Computed values

Sc3Rh2In3 (space group P-62m), (10-10) surface, 12.8 Å film by r²SCAN+SOC -> workfunction 3.5 eV
SrAuAg(112̄0) surface (space group P6̄m2), 9.4 Å thick by r²SCAN (remark: doubtful) -> workfunction 3.3 eV
MgAgZn₂(100) surface (space group I4̄m2), 6.1 Å thick by MGGAC (remark: doubtful: the cell's symmetry or starting geometry may have kept it from a lower structure) -> workfunction 4.1 eV
Hf2PdSi2 (space group Immm), (100) surface, 3.8 Å film by LDA (remark: doubtful) -> workfunction 4.0 eV
V2WSi2 (space group P4/mbm), (100) surface, 12.9 Å film by LDA -> workfunction 4.7 eV
Pd₅Ag₂(110) surface (space group C2/c), 9.0 Å thick by PBEsol -> workfunction 4.8 eV
SmRu₂Ge₂(100) surface (space group I4/mmm), 4.2 Å thick by v2-sregTM (remark: doubtful) -> workfunction 4.3 eV
Hf₂Ta₃, thin (001)-oriented layer, around 9 Å thick, {433} surface in the parent cubic setting by HSE06 -> workfunction 3.4 eV
Sc₆ZnAl₅(010) surface (space group Cmmm), 21.2 Å thick by r²SCAN+D3(BJ) -> workfunction 3.8 eV
Hf₄NbC₂N₃(010) surface (space group Cm), 6.8 Å thick by r²SCAN+D3(BJ) -> workfunction 2.5 eV
RuNi₂Cu₂Al₅(110) surface (space group P4/mmm), 8.4 Å thick by r²SCAN -> workfunction 4.8 eV
LaPd₂Sn₂(100) surface (space group C2/m), 8.4 Å thick by r²SCAN+SOC -> workfunction 4.1 eV